With harmonic transition-state theory on RPBE//rev-vdW-DF2, we obtain for the loss of one H atom from adsorbed RhH(CO) to the Rh(111) surface, leaving Rh(CO)* and H* a log10 k_fwd (s⁻¹) at 200 °C of 13.0, a log10 k_fwd (s⁻¹) at 300 °C of 13.1, a log10 k_fwd (s⁻¹) at 400 °C of 13.1 and a 300 °C reverse rate constant per site at unit coverages, log10(k/s⁻¹) of 11.1. With harmonic transition-state theory on optB88-vdW//rev-vdW-DF2, we obtain for cyclo[CCHCH(O)CHCHCH]* → CHCCHCHCHCHO* on Ru(0001) (remark: the same calculation in rev-vdW-DF2 missed its lab check on barriers) a log10 k_fwd (s⁻¹) at 200 °C of 5.3, a log10 k_fwd (s⁻¹) at 300 °C of 6.8, a log10 k_fwd (s⁻¹) at 400 °C of 7.9 and a log10(k_rev/s⁻¹) at 300 °C of 0.6. With harmonic transition-state theory on r2SCAN+rVV10//rev-vdW-DF2, we obtain for HCOOH* → CHOH* + O* on Mo(110) precovered with 5.3 Br/nm² (lateral cell area: 1.12 nm²) (remark: the same calculation in rev-vdW-DF2 missed its lab check on clean surfaces' barriers; the layer rearranges into a higher form than its reference, and a lower one may exist; the barrier may be too high, as the path starts above the reactants' lowest state) a log10 k_fwd (s⁻¹) at 200 °C of 8.8, a log10 k_fwd (s⁻¹) at 300 °C of 9.6 and a log10 k_fwd (s⁻¹) at 400 °C of 10.1. With harmonic transition-state theory on r2SCAN+rVV10//rev-vdW-DF2, we obtain for hydrogen atom transfer from adsorbed 1,3-cyclohexadiene to the Ir(211) surface to leave the adsorbed CH2CHCHCHCHCH ring (chd: 1,3-cyclohexadiene) (remark: the same calculation in rev-vdW-DF2 missed its lab check on barriers) a log10 k_fwd (s⁻¹) at 200 °C of 8.9, a log10 k_fwd (s⁻¹) at 300 °C of 9.6, a log10 k_fwd (s⁻¹) at 400 °C of 10.1, a 300 °C reverse rate constant per site at unit coverages, log10(k/s⁻¹) of 3.6 and a log10 of the fraction of gas-phase collisions with the surface that lead to reaction at 300 °C of 0.0. Calculations on the elementary step Al(CH3)2* + TiF4* → Al(CH3)2F* + TiF3* on the Al-terminated (110) surface of γ-TiAl with harmonic transition-state theory on RPBE//rev-vdW-DF2 yield a log10(kf/s⁻¹) at 200 °C, per site at unit coverages of 6.0, a log10(kf/s⁻¹) at 300 °C, per site at unit coverages of 7.1 and a log10(kf/s⁻¹) at 400 °C, per site at unit coverages of 7.8. With harmonic transition-state theory on RPBE//rev-vdW-DF2, we obtain for the surface reaction SiClI3_ads → SiI3_ads + Cl_ads on NiSi(111), Ni/Si termination (remark: the path may rise further; a lower path, on which other bonds change too, may exist; only an estimate, as no saddle converged; the reactant is unbound in this method, so this means little) a log10 k_fwd (s⁻¹) at 200 °C of 6.0, a log10 k_fwd (s⁻¹) at 300 °C of 7.2 and a log10 k_fwd (s⁻¹) at 400 °C of 8.0. With harmonic transition-state theory on rev-vdW-DF2, we obtain for the reaction Mo((CH3)3CNH)((CH3)3CN)(NH)* → Mo((CH3)3CN)(NH)* + (CH3)3CNH* on Mo/N-terminated β-Mo2N(001) (remark: this method missed its lab check on barriers; the program warned about an electronic state) a log10 k_fwd (s⁻¹) at 200 °C of 7.0, a log10 k_fwd (s⁻¹) at 300 °C of 8.0, a log10 k_fwd (s⁻¹) at 400 °C of 8.7 and a 300 °C reverse rate constant per site at unit coverages, log10(k/s⁻¹) of 7.8. Calculations on the reaction Co(acac)2* → Co(CH3C(O)CHC(CH2)O)(acac)* + H* on Co/Si-terminated CoSi(100) (acac: acetylacetonate) with harmonic transition-state theory on rev-vdW-DF2 (remark: this method missed its lab check on barriers) yield a log10 k_fwd (s⁻¹) at 200 °C of 6.0, a log10 k_fwd (s⁻¹) at 300 °C of 6.9, a log10 k_fwd (s⁻¹) at 400 °C of 7.6, a 300 °C reverse rate constant per site at unit coverages, log10(k/s⁻¹) of 9.9 and a log10 of the fraction of gas-phase collisions with the surface that lead to reaction at 300 °C of 0.0. With harmonic transition-state theory on rev-vdW-DF2, we obtain for the N(CH3)2* + O* → CH3NCH2* + OH* step on the (110) surface of W (remark: this method missed its lab check on barriers) a log10(kf/s⁻¹) at 200 °C, per site at unit coverages of -0.4, a log10(kf/s⁻¹) at 300 °C, per site at unit coverages of 1.8, a log10(kf/s⁻¹) at 400 °C, per site at unit coverages of 3.4 and a 300 °C reverse rate constant per site at unit coverages, log10(k/s⁻¹) of 4.8. With harmonic transition-state theory on rev-vdW-DF2, we obtain for splitting of chemisorbed CH3CH2CH2C into adsorbed CH3CH2CHC and a hydrogen adatom on Si-terminated NbSi2(10-12) (remark: this method missed its lab check on barriers) a log10 k_fwd (s⁻¹) at 200 °C of 5.7, a log10 k_fwd (s⁻¹) at 300 °C of 6.9, a log10 k_fwd (s⁻¹) at 400 °C of 7.8 and a 300 °C reverse rate constant per site at unit coverages, log10(k/s⁻¹) of 5.6. With harmonic transition-state theory on r2SCAN+rVV10//rev-vdW-DF2, we obtain for the reaction CH3CH(O)CH2NC* → CH2CH(O)CH2NC* + H* on Ni-terminated δ-Ni2Si(100) (axes b < a < c) (remark: the same calculation in rev-vdW-DF2 missed its lab check on barriers) a log10 k_fwd (s⁻¹) at 200 °C of 3.2, a log10 k_fwd (s⁻¹) at 300 °C of 5.0, a log10 k_fwd (s⁻¹) at 400 °C of 6.2 and a 300 °C reverse rate constant per site at unit coverages, log10(k/s⁻¹) of 9.3. With harmonic transition-state theory on r2SCAN+rVV10//rev-vdW-DF2, we obtain for the loss of one H atom from adsorbed CH3CH2CH2CH2 to the Pt(111) surface, leaving CH3CH2CH2CH* and H* (remark: the same calculation in rev-vdW-DF2 missed its lab check on barriers) a log10 k_fwd (s⁻¹) at 200 °C of 7.0, a log10 k_fwd (s⁻¹) at 300 °C of 8.1, a log10 k_fwd (s⁻¹) at 400 °C of 8.8 and a 300 °C reverse rate constant per site at unit coverages, log10(k/s⁻¹) of 6.1. With harmonic transition-state theory on rev-vdW-DF2, we obtain for Al(CH2CHCH2)–N(CH3)2 bond cleavage in adsorbed Al(CH2CHCH2)(N(CH3)2), leaving Al(CH2CHCH2)* and N(CH3)2*, on the Al/Ni-terminated (110) surface of NiAl (remark: this method missed its lab check on barriers; the saddle has no imaginary mode on a rigid slab) a log10 k_fwd (s⁻¹) at 200 °C of 3.4, a log10 k_fwd (s⁻¹) at 300 °C of 5.2, a log10 k_fwd (s⁻¹) at 400 °C of 6.5 and a 300 °C reverse rate constant per site at unit coverages, log10(k/s⁻¹) of 11.5. Calculations on the reaction Ti(cyclo[CCHCHCHCH])Cl3* → TiCl3* + cyclo[CCHCHCHCH]* on Al-terminated Al3Ti(110) with harmonic transition-state theory on r2SCAN+rVV10//rev-vdW-DF2 (remark: the same calculation in rev-vdW-DF2 missed its lab check on barriers) yield a log10 k_fwd (s⁻¹) at 200 °C of 5.9, a log10 k_fwd (s⁻¹) at 300 °C of 7.2 and a log10 k_fwd (s⁻¹) at 400 °C of 8.1. Calculations on the reaction cyclo[C(CH2CH3)CH2CH2CHCH]* → EtCpH* + H* on Si-terminated IrSi(011) (axes b < a < c) (EtCpH: 1-ethylcyclopentadiene) with harmonic transition-state theory on rev-vdW-DF2 (remark: this method missed its lab check on barriers) yield a log10 k_fwd (s⁻¹) at 200 °C of 3.2, a log10 k_fwd (s⁻¹) at 300 °C of 4.9, a log10 k_fwd (s⁻¹) at 400 °C of 6.2 and a 300 °C reverse rate constant per site at unit coverages, log10(k/s⁻¹) of 4.0. With harmonic transition-state theory on rev-vdW-DF2, we obtain for the reaction Al(CH3)3Cl* + Cu* → Al(CH3)2Cl* + Cu(CH3)* on Al-terminated θ-CuAl2(001) (remark: this method missed its lab check on barriers; the surface itself rearranges; the saddle is only one stage's, and another may be higher; DFT didn't follow the whole path) a log10(kf/s⁻¹) at 200 °C, per site at unit coverages of 10.0, a log10(kf/s⁻¹) at 300 °C, per site at unit coverages of 10.6 and a log10(kf/s⁻¹) at 400 °C, per site at unit coverages of 11.0. With harmonic transition-state theory on r2SCAN+rVV10//rev-vdW-DF2, we obtain for the surface reaction SiH2F_ads → SiHF_ads + H_ads on Ti5Si3(0001), Si/Ti termination (remark: the same calculation in rev-vdW-DF2 missed its lab check on barriers; run without spin, with rev-vdW-DF2's change with spin added; the program warned about an electronic state) a log10 k_fwd (s⁻¹) at 200 °C of 6.6, a log10 k_fwd (s⁻¹) at 300 °C of 7.8, a log10 k_fwd (s⁻¹) at 400 °C of 8.5 and a 300 °C reverse rate constant per site at unit coverages, log10(k/s⁻¹) of 1.7. Calculations on the CCHCH2O* + O* → CCHCHO* + OH* step on the (0001) surface of Co with harmonic transition-state theory on RPBE//rev-vdW-DF2 yield a log10(kf/s⁻¹) at 200 °C, per site at unit coverages of 2.3, a log10(kf/s⁻¹) at 300 °C, per site at unit coverages of 4.2, a log10(kf/s⁻¹) at 400 °C, per site at unit coverages of 5.6 and a 300 °C reverse rate constant per site at unit coverages, log10(k/s⁻¹) of 2.3. Calculations on the reaction cyclo[C(CH2CH3)(SiI3)CHCHCHCH]* → (EtCp)* + SiI3* on Si-terminated CoSi2(111) with harmonic transition-state theory on rev-vdW-DF2 (remark: this method missed its lab check on barriers) yield a log10 k_fwd (s⁻¹) at 200 °C of 4.3, a log10 k_fwd (s⁻¹) at 300 °C of 5.7, a log10 k_fwd (s⁻¹) at 400 °C of 6.7, a 300 °C reverse rate constant per site at unit coverages, log10(k/s⁻¹) of -6.5 and a log10 of the fraction of gas-phase collisions with the surface that lead to reaction at 300 °C of -6.2. With harmonic transition-state theory on rev-vdW-DF2, we obtain for the reaction SiF* + H* → HF* + Si* on Si-terminated C49-TiSi2(021) (axes a < c < b) (remark: this method missed its lab check on barriers) a log10(kf/s⁻¹) at 200 °C, per site at unit coverages of -9.6, a log10(kf/s⁻¹) at 300 °C, per site at unit coverages of -5.6, a log10(kf/s⁻¹) at 400 °C, per site at unit coverages of -2.8 and a 300 °C reverse rate constant per site at unit coverages, log10(k/s⁻¹) of 8.3. With harmonic transition-state theory on r2SCAN+rVV10//rev-vdW-DF2, we obtain for the reaction Ni(CO)* → Ni* + CO* on Ni(111) (remark: the same calculation in rev-vdW-DF2 missed its lab check on barriers; the saddle has no imaginary mode on a rigid slab) a log10 k_fwd (s⁻¹) at 200 °C of 11.0, a log10 k_fwd (s⁻¹) at 300 °C of 11.3, a log10 k_fwd (s⁻¹) at 400 °C of 11.5 and a 300 °C reverse rate constant per site at unit coverages, log10(k/s⁻¹) of 12.0. Calculations on splitting of chemisorbed CH3NH2 into adsorbed CH3NH and a hydrogen adatom on Al-terminated RuAl(100) with harmonic transition-state theory on RPBE//rev-vdW-DF2 (remark: the program warned about an electronic state) yield a log10 k_fwd (s⁻¹) at 200 °C of 3.2, a log10 k_fwd (s⁻¹) at 300 °C of 4.9 and a log10 k_fwd (s⁻¹) at 400 °C of 6.1. With harmonic transition-state theory on r2SCAN+rVV10//rev-vdW-DF2, we obtain for ScI* -> Sc* + I* on Al3Sc(111) terminated by both Al and Sc (remark: the same calculation in rev-vdW-DF2 missed its lab check on barriers; no saddle was found on the path) a log10 k_fwd (s⁻¹) at 200 °C of 2.5, a log10 k_fwd (s⁻¹) at 300 °C of 4.5, a log10 k_fwd (s⁻¹) at 400 °C of 5.8 and a 300 °C reverse rate constant per site at unit coverages, log10(k/s⁻¹) of 12.6.